Simulation summary

Crystal	Space group	Theory	Remark	ΔH<sub>f</sub> [eV/atom]
Co2Ag2Ru3	Cm	hybrid DFT (HSE06)	doubtful: it relaxed to a cell whose proportions differ from the given one's by over 8%	0.29
ordered TiBr<sub>2.5</sub>Cl<sub>0.5</sub>	#38	SevenNet-l3i5 (machine-learned potential)	doubtful: it includes the strain energy of another functional's geometry	-1.39
barium nickel chloride (BaNiCl<sub>6</sub>)	#166	DFT (LDA)	-	-1.56
In2Ga5P6Sb	R3m	DFT (r2SCAN)	-	-0.38
Sn<sub>5</sub>Si<sub>4</sub>C<sub>3</sub>	#6	PET-OMat-S (machine-learned potential)	-	0.48
La2NiSb	Pnma	DFT (LDA)	doubtful: it includes the strain energy of another functional's geometry	-0.78
Sr<sub>4</sub>Ru<sub>2</sub>CoNiSi<sub>4</sub>	#1	MACE-MPA-0 (machine-learned potential)	-	-0.53
sodium strontium arsenide (Na<sub>4</sub>SrAs<sub>2</sub>)	#166	DFT-PBEsol	-	-0.56
Pb3HgS3Se	R3m	rSCAN	-	-0.52
ZnInAsS	#160	DFT-PBEsol	-	-0.39
NaSbSe2	C2/c	DFT (r2SCAN)	doubtful: it includes the strain energy of another functional's geometry	-0.74
NbCu3	Fm-3m	hybrid DFT (HSE06)	doubtful: it includes the strain energy of another functional's geometry	0.16
Fe-Co compound Fe<sub>7</sub>Co	#47	DFT (r2SCAN)	-	-0.07
RuAsTe	#4	PET-OMat-S (machine-learned potential)	-	-0.32
Zr-Rh-Pd-Pt compound ZrRhPdPt	#47	TPSS	-	-0.87
calcium manganese bismuth oxide (Ca<sub>3</sub>MnBi<sub>2</sub>O<sub>9</sub>)	#164	DFT (r2SCAN)	-	-1.96
Rh-Co-Ru-Al compound RhCo<sub>2</sub>Ru<sub>2</sub>Al<sub>5</sub>	#123	LAK	doubtful: it includes the strain energy of another functional's geometry	-0.69
ScTaN2O	Fmmm	hybrid DFT (HSE06)	-	-1.80
Ir-Ag-Cu-Al compound Ir<sub>2</sub>AgCuAl<sub>2</sub>	#99	PET-OMat-S (machine-learned potential)	-	-0.36
AuFeIBr<sub>3</sub>	#1	SevenNet-l3i5+D3(BJ) (machine-learned potential)	doubtful: it relaxed to a cell whose proportions differ from the given one's by over 8%	-0.48
barium magnesium lanthanum oxide (BaMgLa<sub>2</sub>O<sub>5</sub>)	#71	DFT-PBEsol	-	-3.16
Pd-Co-Ni compound PdCoNi<sub>4</sub>	#47	DFT-PBEsol	-	0.03
barium platinum germanide (BaPtGe<sub>2</sub>)	#166	DFT (r2SCAN)	-	-0.76
BaAuSeF	P4/nmm	hybrid DFT (HSE06)	doubtful: it includes the strain energy of another functional's geometry	-2.06